Simulation summary

reaction Rh(EtCp)(cod)* → Rh(cyclo[C(CHCH3)CHCHCHCH])(cod)* + H* on Rh(211) precovered with 7.9 O per nm², 1.78 nm² cell, cod: 1,5-cyclooctadiene by harmonic transition-state theory on optB88-vdW//rev-vdW-DF2 (remark: the same calculation in rev-vdW-DF2 missed its lab check on clean surfaces' barriers; the barrier may be too high, as the path starts above the reactants' lowest state; the surface itself rearranges; the layer rearranges into a higher form than its reference, and a lower one may exist; may be too fast, as any rise to the separated fragments isn't counted) → lg(k_fwd/s⁻¹) at 200 °C -2.3, lg(k_fwd/s⁻¹) at 300 °C 0.3, lg(k_fwd/s⁻¹) at 400 °C 2.2
reaction MoH2Cp2* → MoHCp2* + H* on Mo(321) precovered with 10.8 H per nm², surface cell area 1.67 nm² by harmonic transition-state theory on RPBE//rev-vdW-DF2 (remark: an adsorbate's ring lies on the surface, and has nearly left its metal; may be too fast, as any rise to the separated fragments isn't counted) → lg(k_fwd/s⁻¹) at 200 °C 12.0, lg(k_fwd/s⁻¹) at 300 °C 12.1, lg(k_fwd/s⁻¹) at 400 °C 12.2
Ir–CH2CHCHCH2 bond cleavage in adsorbed Ir(CH2CHCHCH2), giving Ir* + CH2CHCHCH2*, on Ir(100) by harmonic transition-state theory on r²SCAN+rVV10//rev-vdW-DF2 (remark: the same calculation in rev-vdW-DF2 missed its lab check on barriers) → lg(k_fwd/s⁻¹) at 200 °C 2.4, lg(k_fwd/s⁻¹) at 300 °C 4.2, lg(k_fwd/s⁻¹) at 400 °C 5.5, log₁₀(k_−1/s⁻¹), reverse step, per site with θ = 1 for each reacting adsorbate, T = 300 °C 4.0
the reaction Ru(C2H5)Cp(CO)2* + O* → Ru(CH3CH)Cp(CO)2* + OH* on Ru(10-11) by harmonic transition-state theory on r²SCAN+rVV10//rev-vdW-DF2 (remark: the same calculation in rev-vdW-DF2 missed its lab check on barriers; the barrier may be far too high, as the path may not begin at the reactant's lowest pose) → log10(k_f/s⁻¹) at 200 °C, per site at unit coverages -4.8, log10(k_f/s⁻¹) at 300 °C, per site at unit coverages -1.7, log10(k_f/s⁻¹) at 400 °C, per site at unit coverages 0.5